DFT (PBEsol) gives the titanium tin oxide Ti2SnO6 [C2] (-1% biaxial strain in the (001) plane) (remark: doubtful) a direction-averaged hole mass mh (harmonic mean) of 4.825 m0.
DFT (PBE) gives the lanthanum yttrium lutetium oxide LaY2LuO6 [Cm] (-0.75% biaxial strain in the (100) plane) (remark: doubtful) a direction-averaged hole mass mh (harmonic mean) of 3.663 m0.
DFT (PBEsol) predicts that CaPbZrTiO6 [P4mm] has a direction-averaged hole mass mh (harmonic mean) of 0.807 m0.
LAK gives CdMnSe2 [Cm] (remark: doubtful) a direction-averaged hole mass mh (harmonic mean) of 0.670 m0.
r2SCAN meta-GGA predicts that CSi3O8 [P3] has a direction-averaged hole mass mh (harmonic mean) of 1.725 m0.
r2SCAN meta-GGA predicts that W2MoO9 [P-3m1] (+2.4% biaxial strain in the (11-20) plane, other dimensions held) (remark: doubtful) has a direction-averaged hole mass mh (harmonic mean) of 1.775 m0.
DFT (PBE) gives Sn2ZnS3 [P3m1] a direction-averaged hole mass mh (harmonic mean) of 0.503 m0.
WC gives Ba2InSbTe5 [Cmc2_1] a direction-averaged hole mass mh (harmonic mean) of 0.381 m0.
DFT (PBEsol) gives the strontium hafnium tin oxide Sr2HfSnO6 [P4/m] a direction-averaged hole mass mh (harmonic mean) of 1.136 m0.
LDA (VWN) predicts that baddeleyite-type HfO2 (-1.5% biaxial strain in the (100) plane) (remark: doubtful) has a direction-averaged hole mass mh (harmonic mean) of 2.515 m0.
DFT (PBEsol) predicts that Ga3AlO6 [Cm] (-1% uniaxial strain along [010]) has a direction-averaged hole mass mh (harmonic mean) of 3.640 m0, an energy difference ΔE with respect to the unstrained lattice of 0.979 meV atom⁻¹ and a uniaxial stress σ (positive in tension) of -2.863 GPa.
GFN1-xTB (tight binding) gives 4H-SiC (+1.6% biaxial strain in the (11-20) plane) a direction-averaged hole mass mh (harmonic mean) of 0.991 m0, an energy difference ΔE with respect to the unstrained lattice of 8.023 meV atom⁻¹ and a mean in-plane stress σ∥ (positive = tensile) of 7.000 GPa. Experiment gives unstrained SiC (4H, P63mc) a hole mass of 1 m_e (300 K).
r2SCAN meta-GGA gives CdZn6Se3Te4 [R3m] a direction-averaged hole mass mh (harmonic mean) of 0.338 m0.
r2SCAN meta-GGA gives the strontium barium titanium oxide SrBaTi2O6 [P4/mmm] (remark: doubtful) a direction-averaged hole mass mh (harmonic mean) of 1.178 m0.
r2SCAN meta-GGA gives the potassium fluoride KF [Fm-3m] (at 10 GPa) (remark: doubtful) a direction-averaged hole mass mh (harmonic mean) of 2.649 m0.
DFT (PBEsol) gives HgZn7Se4S4 [Pm] (+2% biaxial strain in the (001) plane, other dimensions held) a direction-averaged hole mass mh (harmonic mean) of 0.306 m0.